{"compound": "adsorbed Ir monomer on Cu(110) stretched biaxially by 3%", "method": "transition-state theory on PBEsol with r2SCAN+rVV10's prefactor", "remark": "not checked against measurements; the adatom is metastable, as it's lower once it enters or rearranges the surface; the prefactor is assumed, and may be tenfold off", "atomic exchange rate per path, adatom with surface atom, at 25 °C [s⁻¹]": 4.4e+06, "atomic exchange rate per path, adatom with surface atom, at 100 °C [s⁻¹]": 6e+07, "atomic exchange rate per path, adatom with surface atom, at 250 °C [s⁻¹]": 1.2e+09, "atomic exchange rate per path, adatom with surface atom, at 400 °C [s⁻¹]": 6.2e+09}
{"compound": "single Co adatom on Mo(110) with 0.25 ML Si substituted into the top layer", "method": "transition-state theory on RPBE with r2SCAN+rVV10's prefactor", "remark": "not checked against measurements; functionals disagree on its spin; the added element's arrangement is assumed; the prefactor is assumed, and may be tenfold off", "atomic exchange rate per path, adatom with surface atom, at 25 °C [s⁻¹]": 73, "atomic exchange rate per path, adatom with surface atom, at 100 °C [s⁻¹]": 11000, "atomic exchange rate per path, adatom with surface atom, at 250 °C [s⁻¹]": 3.3e+06, "atomic exchange rate per path, adatom with surface atom, at 400 °C [s⁻¹]": 8e+07}
{"compound": "single W adatom on W(110) with 25% of the surface-layer atoms replaced by Ge", "method": "transition-state theory on RPBE with r2SCAN+rVV10's prefactor", "remark": "not checked against measurements; the added element's arrangement is assumed; the prefactor is assumed, and may be tenfold off", "atomic exchange rate per path, adatom with surface atom, at 25 °C [s⁻¹]": 1.7e+09, "atomic exchange rate per path, adatom with surface atom, at 100 °C [s⁻¹]": 7.3e+09, "atomic exchange rate per path, adatom with surface atom, at 250 °C [s⁻¹]": 3.8e+10, "atomic exchange rate per path, adatom with surface atom, at 400 °C [s⁻¹]": 9.4e+10}
{"compound": "single W adatom on Ta(110) with 0.25 ML Al substituted into the top layer", "method": "transition-state theory on PBEsol with r2SCAN+rVV10's prefactor", "remark": "not checked against measurements; the added element's arrangement is assumed; the prefactor is assumed, and may be tenfold off", "atomic exchange rate per path, adatom with surface atom, at 25 °C [s⁻¹]": 1.2e-12, "atomic exchange rate per path, adatom with surface atom, at 100 °C [s⁻¹]": 1e-07, "atomic exchange rate per path, adatom with surface atom, at 250 °C [s⁻¹]": 0.042, "atomic exchange rate per path, adatom with surface atom, at 400 °C [s⁻¹]": 54}